First-principles data

The neutral aluminum vacancy (VAl) (site 3 of 4) in In2Al4AsSb5 in P1 (24 atoms per supercell, pure elements as reference) was studied in MACE-MPA-0 (machine-learned potential), where its defect formation enthalpy ΔH_f equals 1.6 eV. A (1 0 0)-oriented surface of FeCo5Zn2 in I4/mmm (5.9 Å thick film) was studied in DFT (r2SCAN), where its magnetic moment per atom equals 1.4 μB/atom. Within PBEsol+DMFT, manganese-site rhenium (ReMn) in MnGaGe in P4/nmm (1 in every 8 substituted) is found to have a maximum long-time d-shell magnetic moment in the paramagnetic phase of 2.474 Bohr magnetons and an instantaneous d-shell moment (maximum over sites) of 2.907 Bohr magnetons. A neutral Zn vacancy in Y6RhZn in C2/m (32-atom cell) was studied in DFT (r2SCAN), where its avg. 1NN radial relaxation around the defect (+ outward, − inward) equals -0.050 Å and its largest host-atom relaxation distance equals 0.063 Å. Scandium-site indium (InSc) in ScCoBN in P4/nmm (1 in every 8 substituted) was studied in optB86b-vdW, where its electronic DOS in a window of about ±0.4 eV centered on the Fermi energy equals 0.331 states/eV per atom. Within DFT (r2SCAN), the neutral magnesium vacancy (VMg) in Mg2Rh5NiB2 in P4/mbm (40 atoms per supercell) is found to have an avg. 1NN radial relaxation around the defect (+ outward, − inward) of -0.013 Å and a largest host-atom relaxation distance of 0.072 Å. A neutral Zn vacancy (8-fold site) in Ca2Zn3Ga4Sn in P-4m2 (30-atom cell) was studied in r2SCAN+SOC, where its electronic DOS in a window of about ±0.4 eV centered on the Fermi energy equals 0.251 states/eV per atom. Within DFT (r2SCAN), BaAlSiF in P4/nmm is found to have a cell length a of 4.209 Å, a unit-cell edge length c of 9.846 Å, a density of 4.024 g/cc, a ⟨d_NN⟩ of 2.596 Å and a shortest nearest-neighbor distance of 2.564 Å. A (0 0 1)-oriented surface of CrB-type strontium monogermanide (18.6 Å thick film) was studied in r2SCAN+SOC, where its electronic DOS in a window of about ±0.2 eV centered on the Fermi energy equals 0.190 states/eV per atom. Within LDA+U, a (1 0 0)-oriented surface of copper(II) tantalate (CuTa2O6) in P-1 (7.3 Å thick film) (remark: not the ground state) is found to have a magnetic moment per atom of 0.1 μB/atom. Within MS1, a (3 1 1)-oriented surface of α-chromium metal (3.8 Å thick film) (remark: doubtful) is found to have a magnetic moment per atom of 0.5 μB/atom. ordered Pb4MgTe0.5S2.5Se2 in Amm2 was studied in DFT (PBEsol), where its CBM effective mass equals 0.21 m₀. CaMgAg2Au3 in C2 was studied in r2SCAN+D3(BJ)-ATM+SOC, where its V/N equals 19 Å3/atom. A 2D slab of ZrPt4S5Se5 in Cm (number of layers: 1) was studied in SevenNet-l3i5+D3(BJ) (machine-learned potential), where its heat of formation equals -0.5 eV/atom. The neutral hafnium self-interstitial (Hf_i) in Hf3CrAl3Ge2 in P31m (27 atoms per supercell) was studied in SCAN+rVV10, where its electronic DOS in a window of about ±0.4 eV centered on the Fermi energy equals 0.548 states/eV per atom. PdPt6 in C2/m was studied in EAM (force field), where its V/N equals 15 Å3/atom. ordered WAl0.5In0.5O4 in P-3m1 was studied in DFT (PBEsol), where its heat of formation equals -1.8 eV/atom. Bismuth-site antimony (SbBi) in Ag4SnBi in F-43m (1 in every 4 substituted) was studied in HLE17, where its electronic DOS in a window of about ±0.4 eV centered on the Fermi energy equals 0.351 states/eV per atom. The neutral oxygen vacancy (VO) in Sc2ZrO in Cmmm (36 atoms per supercell) was studied in HISS, where its electronic DOS in a window of about ±0.4 eV centered on the Fermi energy equals 0.597 states/eV per atom. Within HSE06+D3, a sheet of BiSb2GaTe6 in Cm (2 layers) is found to have an electron affinity χ of 4.3 eV. Mg24B47C in R32 was studied in DFT (PBEsol), where its electronic DOS in a window of about ±0.4 eV centered on the Fermi energy equals 0.218 states/eV per atom. A (10-10)-oriented surface of potassium hexachloroniobate(IV) (K2NbCl6) in P-3m1 (11.9 Å thick film) was studied in HISS+SOC, where its computed band gap equals 0.0 eV. V9Mo in C2/m was studied in DFT (r2SCAN), where its shortest nearest-neighbor distance equals 2.531 Å. Within DFT (LDA), a 2D slab of MoTlOCl4 in C2 (number of layers: 1) (remark: doubtful) is found to have a heat of formation of -1.4 eV/atom.